Simulation summary

Calculations on GeSc2TiO6 (space group R3) with MACE-MPA-0 (machine-learned potential) yield a formation energy of -2.96 eV/atom.

Calculations on orthorhombic ZnSnN2 (space group Pna2_1) with PBE+D3(BJ) yield a calculated smallest direct gap of 0.158 eV.

With PET-OMAD-S (machine-learned potential), we obtain for InGaO3 (space group R-3) (strained +3.38% in shear between [1-100] and [11-20]) an energy relative to the unstrained cell of 3.271 meV/atom and a shear stress of 2.763 GPa.

With GFN1-xTB (tight binding), we obtain for ordered Ga1.5Al0.5O3 (space group Cm) (+3% uniaxial deformation along [001], cell otherwise fixed) an energy relative to the unstrained cell of 5.838 meV/atom and a uniaxial stress, positive in tension of 5.248 GPa.

Calculations on a nanosheet of ordered InSe0.5S0.5 (uniaxially strained by +1.2% along a shortest lattice vector) with PBE+D3 (remark: doubtful) yield an electron affinity of 4.65 eV.

With DFT-LDA, we obtain for CsPbClBr2 (space group P4/mmm) (-4.5% strain applied along the [100] axis) a volume of 36.3 Å³/atom.

Calculations on Cd3ZnS4 (space group P-43m) (-0.5% biaxial strain in the (001) plane) with Stillinger-Weber (force field) (remark: without LO-TO splitting) yield a highest zone-center phonon frequency of 420 cm-1.

Calculations on InNbC2 (space group P63mc) with PET-OMat-S+D3(BJ) (machine-learned potential) yield a bulk modulus of 143 GPa.

Calculations on W2MoSi6 (space group C222) (+2% (001) biaxial strain) with CHGNet 0.3.0 (machine-learned potential) yield a volume of 13.8 Å³/atom.

With PET-OMAD-S (machine-learned potential), we obtain for Hf3CN2 (space group P2_1/m) (-1% (001) biaxial strain) an energy relative to the unstrained cell of 3.556 meV/atom and a mean in-plane stress, positive in tension of -4.941 GPa.

Calculations on In2AlNSb2 (space group Imm2) with GGA-PBEsol yield a volume of 24.4 Å³/atom.

With PET-MAD-S 1.6 (machine-learned potential), we obtain for K2ZrWO6 (space group P4/mmm) (-0.8% (100) biaxial strain) a volume of 13.2 Å³/atom.